{"compound": "the gas-phase dissociative electron attachment e⁻ + MnCp(CO)(N2) → Mn(CO)(N2) + Cp⁻", "method": "r2SCAN-D4//ωB97X-D3(BJ)", "remark": "not checked against measurements; a ground state's spin is unsure", "thermochemical threshold energy at 0 K [eV]": 1.63}
{"compound": "amorphous InGaZnO_x (In/Ga/Zn molar ratio 1/1/2)", "system": "O atom (neighbours Zn at 1.88 Å (which has 3 O), Zn at 1.98 Å (4 O), Zn at 2.07 Å (4 O), In at 2.17 Å (6 O); 3.48 Å from the defect) at an O vacancy with one H 4.3 Å away (charge -1; as H on metal; the missing O was bonded to 2 In and 2 Zn; the metals nearest to the vacant site are In at 1.7 Å, Zn at 1.9 Å, Zn at 2.0 Å, Zn at 2.6 Å and Zn at 3.3 Å)", "method": "r2SCAN", "remark": "such values missed their lab check; a learned potential made the glass; it may ionize in a larger cell; metals trap two of the electrons, and in HSE06 such forms are almost never as stable as charge +1; includes a lasting rearrangement of the glass", "quadrupole coupling C_Q of ¹⁷O [MHz]": 1.94, "field-gradient asymmetry η": 0.43}
{"compound": "Ga-Zn-O in the amorphous phase (Ga:Zn at. ratio 2:1)", "system": "O atom (of a hydroxyl; neighbours Ga at 1.88 Å (which has 4 O), Ga at 1.93 Å (5 O); H at 0.973 Å; 0.97 Å from the defect) at interstitial H (charge +1; as a hydroxyl; nearest metals Ga at 2.5 Å, Ga at 2.6 Å, Ga at 2.7 Å, Zn at 2.9 Å and Ga at 2.9 Å), 1 eV broadening, energy scale calibrated to ZnO's measured peak", "method": "r2SCAN with half a core hole", "remark": "not checked against measurements; a learned potential made the glass; includes a lasting rearrangement of the glass", "peak cross-section of the O K-edge absorption (1st of 2 peaks) [Mb]": 1.51, "peak cross-section of the O K-edge absorption (2nd of 2 peaks) [Mb]": 0.60}
{"compound": "a free-standing (100) film of 6 cation layers cut from monoclinic (P21/c) HfO2", "system": "with 1 × (3 O replaced by 2 N) on each face per 27 Å² cell", "method": "one-shot HSE06 on r2SCAN+rVV10 orbitals and geometries", "remark": "this method missed its lab check; the k-mesh can miss a band edge", "ionisation energy (from the bulk band edge, mean of both faces) [eV]": 6.70}
{"compound": "amorphous-phase InGaZnO₄", "system": "O atom (bonded to 2 In, 1 Ga and 1 Zn; 3.20 Å from the defect) at an O vacancy holding one H (charge -1; as H on metal; the missing O was bonded to 1 Ga and 3 Zn; nearest metals Zn at 1.6 Å, Zn at 1.8 Å, Ga at 1.9 Å, Zn at 2.0 Å and In at 3.4 Å)", "method": "r2SCAN", "remark": "such values missed their lab check; a learned potential made the glass; metals trap two of the electrons, and in HSE06 such forms are almost never as stable as charge +1", "quadrupole coupling C_Q of ¹⁷O [MHz]": -2.88, "field-gradient asymmetry η": 0.45}
{"compound": "4H-SiC (P63mc) with N on 0.781% of the Si sites (3.8×10²⁰ cm⁻³)", "system": "periodic array of neutral dopants, site beside 4 C (quasi-cubic), at the undoped r2SCAN lattice, site symmetry m, no spin-orbit coupling", "method": "r2SCAN", "remark": "not checked against measurements; another form is close in energy, and other methods may prefer it", "shift on doping of the lowest level into which the valence band edge splits (minority spin) [eV]": -0.063, "spectral weight of the lowest level into which the valence band edge splits (minority spin) [%]": 33, "shift on doping of the second-lowest level into which the valence band edge splits (minority spin) [eV]": 0.002, "spectral weight of the second-lowest level into which the valence band edge splits (minority spin) [%]": 49, "shift on doping of the third-lowest level into which the valence band edge splits (minority spin) [eV]": 0.445, "spectral weight of the third-lowest level into which the valence band edge splits (minority spin) [%]": 13}
{"compound": "boundary diffusion of Sn in hcp Ru along the (112̄1)[11̄00] symmetric tilt boundary", "method": "r2SCAN", "remark": "this method missed its lab check", "energy of the substitutional Sn above the most stable state of Sn there [eV]": 0.00, "energy of the pair of substitutional Sn and a vacancy on Ru sites above the most stable state of Sn there [eV]": 1.27}
{"compound": "Ti(NMe2)4 adsorbed on fluorinated rutile SnO2(110), with 4.7 terminal F and 4.7 bridging F per nm²", "system": "coverage 0.78 per nm², intact", "method": "RPBE-D3//r2SCAN+rVV10", "remark": "not checked against measurements; the gap nearly closes, so it's sensitive to the cell and method; depends on the slab's thickness; at best metastable, as a reacted form is lower in r2SCAN+rVV10", "adsorption energy (negative if bound) [eV]": -2.23}
{"compound": "free-standing rutile (P42/mnm) TiO₂(110) slab with 6 cation layers", "system": "2×1 cell, bare, doped with 2 Sc for Ti and 1 O vacancy per 38 Å² cell, dopants in the middle layers", "method": "r2SCAN+rVV10", "remark": "not checked against measurements; the k-mesh can miss a band edge", "ionisation energy (face with the higher vacuum level) [eV]": 7.55, "ionisation energy (face with the lower vacuum level) [eV]": 7.44, "electron affinity (face with the higher vacuum level) [eV]": 5.42, "electron affinity (face with the lower vacuum level) [eV]": 5.31, "theoretical band gap (counting any surface states) [eV]": 2.13}
{"compound": "Rh interstitial in a-Nb₂O₅", "system": "charge +1, Fermi level at mid-gap, mean over cells' lowest sites", "method": "DD-PBE0 on r2SCAN geometries", "remark": "not checked against measurements; a learned potential made the glass; the glass settled further in some cells", "solution energy (against a free Rh atom) [eV]": -4.25}
{"compound": "Si0.5Ge0.5(100)-(2×1), with one H on each dimer atom", "system": "etch step (*Ge)(*Si)GeF2 + HF(g) + H2O(g) → (*Ge)GeF3 + *SiH + H2O(g) (HF breaking the Ge-Si back bond, with H2O as the proton's relay; once the site has reacted with 1 HF), at the Ge that starts bonded to F at 1.75, F at 1.77, Si at 2.39 and Ge at 2.43 Å, whose 2.39 Å bond breaks, 1.22 nm² cell", "method": "r2SCAN+rVV10", "remark": "one random arrangement of the alloy", "change in the cell's outward dipole (at the transition state, from the surface before the step) [e Å]": 0.15, "Hirshfeld charge of the reacting Si atom (at the transition state) [e]": -0.04, "Hirshfeld charge of the reacting Ge atom (at the transition state) [e]": 0.41, "Hirshfeld charge of the reacting F atom (at the transition state) [e]": -0.23, "Hirshfeld charge of the reacting O atom (at the transition state) [e]": -0.12, "change in the cell's outward dipole (after the step, with any gaseous product gone, from the surface before the step) [e Å]": -0.14}
{"compound": "In-Ga-O in the amorphous phase (In:Ga at. ratio 2:1)", "system": "O atom (bonded to 3 In and 1 Ga; 2.44 Å from the defect) at interstitial H (charge -1; as H on metal; nearest metals In at 1.9 Å, In at 1.9 Å, Ga at 2.6 Å, In at 3.2 Å and Ga at 3.3 Å)", "method": "HSE06 on r2SCAN geometries", "remark": "such values missed their lab check; a learned potential made the glass; usually not the lowest form at this charge; includes a lasting rearrangement of the glass", "quadrupole coupling C_Q of ¹⁷O [MHz]": 1.84}
{"compound": "gaseous NbCl5(py)⁻", "system": "doublet, anion of: pentachloro(pyridine)niobium", "method": "ωB97X-D3(BJ)", "shortest Nb-Cl distance (center to ligand) [Å]": 2.347, "longest Nb-Cl distance (center to ligand) [Å]": 2.423, "Nb-N distance [Å]": 2.349, "smallest Cl-Nb-Cl angle [degrees]": 90, "largest Cl-Nb-Cl angle [degrees]": 176, "smallest Cl-Nb-N angle [degrees]": 81}
{"compound": "α-alumina", "space_group": "R3̄c", "system": "La-C pair (LaAl–CAl), charge -1, atom: O with 3 Al at 1.77 to 1.86 Å and 1 La at 3.01 Å, 2.5 Å from the defect", "method": "r2SCAN", "Bader charge of O (ground state) [e]": -1.61, "change in the Bader charge of O (from the perfect crystal) [e]": 0.06}
{"compound": "NH₃-promoted Si–N hydrolysis of the silicon nitride model cluster Si(NH₂)(OH)₂-N(SiH₃)₂ in water", "system": "3 further explicit waters, etchant at 1 mol/L, associative path", "method": "r2SCAN-D4/SMD//B3LYP-D4", "remark": "this method missed its lab check; ωB97M-V's Si-N barriers are far below those from measured etch rates", "Gibbs energy barrier at 25 °C (largest rise from the reactants or any minimum reached first) [kJ/mol]": 46.9, "log10 of the Eyring rate per bond in s⁻¹ (25 °C, 1 mol/L of etchant)": 4.6}
{"compound": "metathesis reaction SiH₂ClCH₃ + SiH₄ → SiH₃Cl + SiH₃CH₃ in the gas phase", "method": "CCSD(T)//ωB97X-D3(BJ)", "remark": "not checked against measurements", "reaction enthalpy at 298 K [kJ/mol]": 11.1}